Within one-shot HSE06 on r2SCAN+rVV10 orbitals and geometries, a nonpolar o-phase (Pbcn) Hf0.5Zr0.5O2 (010) film with 6 layers of metal ions and vacuum on both sides (indexed using lattice parameters 4.9, 5.7 and 5.2 Å, alternating planes of hafnium and zirconium, uptake of 1 H2O per 26 Å² cell on each face) (remark: not checked against measurements; it may have no barrier to the lower form; sensitive to the arrangement of H; only metastable; the k-mesh can miss a band edge) is found to have an electron affinity from the bulk band edge for the surface with the higher vacuum level of 1.88 eV and a χ (bulk CBM, lower-E_vac side) of 1.35 eV.
an unsupported monoclinic θ-Al2O3(100) film (C2/m, 6 cation layers) (indexed on a 11.8 × 2.9 × 5.6 Å cell, 2×1 supercell, 1 O per face each replaced by 2 Cl, per 33 Å² cell) was studied in r2SCAN+rVV10 (remark: not checked against measurements; the k-mesh can miss a band edge), where its EA (bulk band edge, mean of both faces) equals 4.02 eV.
a nonpolar o-phase (Pbcn) ZrO2 (011) film with 8 layers of metal ions and vacuum on both sides (indices based on a 5.0 × 5.6 × 5.2 Å unit cell, bare surfaces) was studied in HSE06 on r2SCAN+rVV10 geometries (remark: not checked against measurements; the Pbcn crystal isn't quite a minimum; it may have no barrier to the lower form; only metastable; the k-mesh can miss a band edge), where its E_vac − E_CBM averaged over both faces equals 1.44 eV.
Within one-shot HSE06 on r2SCAN+rVV10 orbitals and geometries, a free-standing (101) film of 8 cation layers cut from polar orthorhombic (Pca21) HfO2 (polar axis c, with 4 H2O taken up on each face per 36 Å² cell) (remark: not checked against measurements; it may have no barrier to the lower form; some molecules are loosely bound and turn easily; sensitive to the arrangement of H; only metastable; the k-mesh can miss a band edge) is found to have an electron affinity of the P− face measured from the bulk EC of 1.44 eV.